PBEsol, with HSE06's band energies predicts that ScNaS2 (P63/mmc) (carriers: holes) has a relative contribution of acoustic modes to the resistivity of holes, to the nearest 5% of 0.0 % and a HSE06 valence-band density-of-states mass of 0.93 m₀.